r2SCAN+U run on iron aluminate [I4_1/amd] finished: highest magnetic moment on any atom = 3.31 μB, spontaneous magnetization = 0.00 T, energy of the lowest non-ferromagnetic order relative to the ferromagnetic state = -15 meV per magnetic atom
r²SCAN run on Ga2Rh3Nb [P4/nmm] finished: mass per unit volume = 10.43 g cm⁻³, energy above the lowest-energy combination of other phases = 5 meV per atom, cohesive energy E_c = 5.43 eV/atom, DOS(E_F) = 0.20 per eV per atom
r2SCAN+rVV10 run on COSP7F35 [P3m1] finished: mass per unit volume = 2.59 g cm⁻³, energy above the lowest-energy combination of other phases = 16 meV per atom, cohesive energy E_c = 4.21 eV/atom
r2SCAN+rVV10 run on ZnK2Se2 (100) surface [Ibam] finished: surface energy γ = 0.39 J/m^2
r²SCAN run on Nb5Ge4 [P1] finished: shear modulus = 80 GPa, Young's modulus = 207 GPa
r²SCAN run on CaBe2N2 [I4/mcm] finished: mass per unit volume = 2.68 g cm⁻³, energy above the lowest-energy combination of other phases = 28 meV per atom, cohesive energy E_c = 5.10 eV/atom
HSE06 run on Ba6RuSn2 [Fm-3m] finished: computed electronic band gap = 0.00 eV
r²SCAN run on Ru4Si7 [R3] finished: mass per unit volume = 6.24 g cm⁻³, energy above the lowest-energy combination of other phases = 303 meV per atom, cohesive energy E_c = 5.55 eV/atom, DOS(E_F) = 0.35 per eV per atom
r²SCAN run on Mn3VON3 [R3m] finished: highest magnetic moment on any atom = 3.66 μB, spontaneous magnetization = 0.61 T, absolute spin polarisation at the Fermi level = 15 %, energy of the lowest non-ferromagnetic order relative to the ferromagnetic state = -236 meV per magnetic atom
r²SCAN run on Cs3Pa3As2P4 [P-3m1] finished: bulk modulus B = 45 GPa
HSE06 run on potassium auride [P2_13] finished: computed electronic band gap = 1.75 eV
PBEsol, at the ground state's structure run on tristrontium silicate [P4/ncc] finished: estimated E_C − E_5d(Ce³⁺) = 1.14 eV
r²SCAN run on Nb28Ba7O43 (001) surface [P2/m] finished: surface energy γ = 1.53 J/m^2
r²SCAN run on WHfCu6Te4Se4 [F-43m] finished: average volume per atom = 24.6 Å³/atom
r2SCAN+rVV10 run on Ga5SbAs4 [I-4], (211) surface finished: surface energy γ = 0.94 J/m^2
HSE06 run on LiCa3ZnP3O12 [Cc] finished: computed smallest valence-to-conduction band separation at the same k-point = 6.45 eV
HSE06 run on CaSiS3 [C2/c] finished: computed electronic band gap = 3.64 eV
r2SCAN+rVV10 run on thallium tungstate (013) surface [P2_12_12_1] finished: surface energy γ = 0.37 J/m^2
r²SCAN run on La5NSe4 [I4/m], (001) surface finished: surface energy γ = 0.52 J/m^2
r2SCAN+rVV10 run on BaLi2GeTe4 [I-42m] finished: average volume per atom = 31.7 Å³/atom
r²SCAN run on Sc4NbC4 [C2/m] finished: shear modulus = 108 GPa, Young's modulus = 259 GPa
r²SCAN run on In4Pt3Cs [P4/mmm] finished: average volume per atom = 26.5 Å³/atom
r2SCAN+rVV10 run on ZnMgTlLiS4 [I-4] finished: bulk modulus B = 53 GPa
HSE06 run on Ni3(BO3)2 [Pnnm] finished: highest magnetic moment on any atom = 1.73 μB, spontaneous magnetization = 0.00 T, energy of the lowest non-ferromagnetic order relative to the ferromagnetic state = -4 meV per magnetic atom
r²SCAN run on TcGa14SiN16 [Cm] finished: net spin moment = 0.00 μB per atom
r2SCAN+rVV10 run on Cd2SeS [I4_1/amd] finished: enthalpy of formation = -0.70 eV/atom
r²SCAN run on Zr5Y2N8 [R-3m] finished: enthalpy of formation = -1.82 eV/atom
r2SCAN+rVV10 run on Hf3Mg2Se8 [P2_13] finished: bulk modulus B = 51 GPa
HSE06+D3 run on TlGaO4H2 [Pnma] finished: average volume per atom = 9.5 Å³/atom
r²SCAN run on CdSr2BaKAsS3 [Pm] finished: average volume per atom = 29.8 Å³/atom
r²SCAN run on Mn3B (120) surface [P4_2/n] finished: surface energy γ = 2.22 J/m^2
r²SCAN run on Ta2KRbTe2O12 [Imm2], neutral vacant oxygen site, O-rich finished: formation energy = 2.45 eV